DFT results

With GAM, we obtain for GeRu2O6 in P-31m a net magnetic moment μ of 0.2 μ_B/atom.

With r2SCAN, we obtain for MnCu2Ga in Fm-3m a net magnetic moment μ of 1.0 μ_B/atom.